According to r2SCAN, a Zn atom (bonded to 4 O; 4.00 Å from the defect) at interstitial H (charge +1; as a hydroxyl; nearest metals Ga at 2.4 Å, In at 2.5 Å, In at 2.7 Å, In at 2.9 Å and In at 3.0 Å) in amorphous InGaZnO4 (remark: not checked against measurements; a learned potential made the glass; without the cell's charged background, about 0.2 eV higher per unit of positive charge; with the core hole its sign may differ) has an initial-state Zn 1s binding-energy shift (relative to its element's mean in the defect-free film) of 0.15 eV and an initial-state Zn 1s binding-energy shift (relative to the same atom without the defect) of 0.23 eV.